Simulation summary

Crystal  Symmetry  Theory  Result
Li4Y3USe8  R-3m  DFT-r2SCAN  minimum lithium–selenium bond distance d_min 2.82 Å; minimum yttrium–selenium bond distance d_min 2.87 Å; minimum uranium–selenium bond distance d_min 2.93 Å
Tl2MnCl6  Fm-3m  DFT-HSE06  calculated smallest direct gap 1.54 eV; calculated electronic band gap Eg with SOC included 1.53 eV